Calculated properties

The band of the symmetric N-C stretch of CH3 bonded to N (one mode per cell) at the reacting site before the step O-Hf(C5H5)(NMe2)(OH)* + H2O → O-Hf(C5H5)(OH)2* + HNMe2 (earlier: HfCp(NMe2)3 binds at O-H and loses NMe2 as HNMe2, then H2O replaces the grafted group's NMe2 with OH, releasing HNMe2) on (101) surface of α-cristobalite SiO$_2$ with 4.9 Q³ silanols/nm² (1.6 nm² cell) was studied in r²SCAN+rVV10 (remark: not checked against measurements), where its IR intensity per cell from the dynamic dipole normal to the surface equals 74 km/mol. Within PBEsol, the band of the rock of NH2 bonded to Si (mixed with the antisymmetric Si-N stretch of NH bonded to two Si; 3 modes per cell) at the reacting site before the step N-H* + Hf(OMe)4 → N-Hf(OMe)3* + MeOH on (0001)-oriented β-Si$_3$N$_4$ with 6.0 NH$_2$ and 6.0 NH surface species per nm² (1.5 nm² cell) (remark: not checked against measurements; less sure, as it couples to atoms that were held) is found to have an IR intensity per cell from the dynamic dipole normal to the surface of 4.3 km/mol. The band of the skeletal bend at N bonded to two C, Hf and Ru (one mode per cell) at the reacting site after the step Hf(NMe2)4 → Hf(NMe2)3* + NMe2* on Ru(0001) with 0.25 ML of O in hcp hollows, (2×2) (1.0 nm² cell) was studied in rev-vdW-DF2 (remark: not checked against measurements; the product may have lower forms), where its IR intensity per cell from the dynamic dipole normal to the surface equals 1.4 km/mol. Within PBEsol, the band of the rock of SiH3 bonded to Sn (2 modes per cell) at the reacting site after the step SiH4(g) → SiH3* + H* (at the two atoms of one dimer (bare Si and bare Sn)) on clean Si(001)-2×1 (2.4 nm² cell) (remark: not checked against measurements; the product may have lower forms) is found to have an IR intensity per cell from the dynamic dipole normal to the surface of 1.1 km/mol.